Calculated properties

Calculations on VCd₃ in Pm-3m with HSE06 (remark: doubtful: it includes the strain energy of another functional's geometry) yield a formation energy per atom of 0.1 eV/atom.
Calculations on SnGe₂Si₅ in Pmm2 with PET-OMAD-S (machine-learned potential) yield a formation energy per atom of 0.1 eV/atom.
Calculations on C₂₀H₈Se₂ in P2₁/c with RS-DDH yield a calculated band gap of 3.2 eV.
Calculations on ZrS₂I₂ in P-1 (ε_biax = +0.5% in the (001) plane) with HSE06+D3 yield a largest Zr–ligand distance in the first coordination shell of 3.373 angstrom and an ε⊥ (normal to the (001) plane) of -0.246 %.
With HSE06, we obtain for K₄Sn₄As₂SbP in Cm a calculated minimum vertical band gap of 0.890 eV.
Calculations on RuPd₂NiSi₄ in Pm with WC yield a mean density of states in a window of roughly ±0.2 eV centred on EF of 0.246 states/eV per atom.
With r2SCAN, we obtain for Ca₂MgHgAs₄ in I-4m2 a mean density of states in a window of roughly ±0.2 eV centred on EF of 0.145 states/eV per atom.
With TPSS, we obtain for In₄Al₂P₅As in P3m1 (ε_biax = -1.6% in the (0001) plane) a calculated band gap of 0.9 eV.
With HSE06, we obtain for MoV₂N in P4/nmm a formation energy per atom of -0.4 eV/atom.
With HSE06+D3(BJ), we obtain for W₃S₅Se in P3m1 a calculated band gap of 1.3 eV.
Calculations on OsIn₂ in Fddd with r2SCAN yield a Voigt–Reuss–Hill shear modulus of 56.77 GPa, a modulus of elasticity (Hill average) of 150.9 GPa, a Poisson's ratio (Voigt–Reuss–Hill average) of 0.330, a longitudinal acoustic velocity (polycrystalline average) of 4.202 km s⁻¹ and a vt (polycrystal) of 2.119 km s⁻¹.
With PBE0, we obtain for HfRe₂S₃Se₂Te in Cm (remark: doubtful: the step to a band edge, which was taken from another method's bands, may not hold here) a calculated band gap of 1.5 eV.